Simulation summary

Compound; Symmetry; System; Method; Remark; Result
orthorhombic magnesium silicon nitride; -; S_N center (site 1 of 2), 1 in 16; GGA-PBEsol; -; "a-axis lattice constant 5.404 Å; unit cell dimension b 6.521 Å; unit-cell parameter c 5.059 Å; avg. dopant–NN distance (2 neighbors) 2.236 Å; atomic volume change ΔΩ/Ω0 4.561 %"
(100) CaPd2Si2 surface; I4/mmm; 6.2 Å film; GGA-PBEsol; -; "mean nearest-neighbor separation 2.515 Å; slab thickness between the outermost nuclei 4.327 Å; shortest interatomic distance 2.336 Å"
BiFeSbTe4; R3m; -; rev-vdW-DF2; -; computed band gap 0.00 eV
Sr4HfTiZr2O12; P4/m; -; GGA-PBEsol; -; "volumetric mass density 5.992 g/cc; mean nearest-neighbor separation 2.131 Å; a-axis lattice constant 5.670 Å; unit-cell parameter c 8.200 Å; mean Hf–neighbor distance (6 nearest neighbors) 2.070 Å; mean Ti–neighbor distance (6 nearest neighbors) 1.978 Å"
Hg4SSe3; P-43m; -; WC; doubtful: it includes the strain energy of another functional's geometry; formation energy referenced to the F-43m phases of HgS and HgSe 3.589 meV/atom
C2N2Ti3V; R3m; -; GFN1-xTB (tight binding); -; "G_Hill 121.0 GPa; E_Hill 311.9 GPa; elastic constant C11 425.7 GPa; elastic constant C12 189.5 GPa; elastic constant C13 151.1 GPa; elastic constant C33 384.9 GPa"
(001) AuZr2 surface; I4/mmm; 22.8 Å film; DFT-LDA; -; N(E) within ~0.2 eV of EF 0.892 states/eV per atom
(10-10) wurtzite gallium(III) antimonide surface; -; 3.7 Å film; r²SCAN; -; "mean nearest-neighbor separation 2.620 Å; slab thickness between the outermost nuclei 1.995 Å; shortest interatomic distance 2.620 Å"
Mo5Ti2; C2/m; -; GGA-PBEsol; -; N(E) within ~0.2 eV of EF 0.835 states/eV per atom
(11-20) C2HfZr surface; P-6m2; 8.3 Å film; GGA-PBEsol; -; surface formation energy 3.63 J m-2
(100) AlN5Sc4 surface; I4/m; 3.5 Å film; GGA-PBEsol; -; "mean nearest-neighbor separation 2.040 Å; slab thickness between the outermost nuclei 3.083 Å; shortest interatomic distance 1.950 Å"
Hf2O8SiSn; Immm; -; GGA-PBE; -; atomic volume 11.5 Å³/atom